formula	system	functional	remark	axial ⁶³Cu hyperfine coupling b (A∥ = a + 2b) [MHz]
zinc oxide	pair made of Cu replacing Zn and Na replacing Zn, charge 0, spin 1, about Cs symmetry, nucleus: Cu with 4 O at 1.84 to 1.93 Å, part of the defect and with the most spin	hybrid DFT (HSE06)	transition-metal guests' couplings missed their lab check; the orbital term is left out, and may be large	-37.8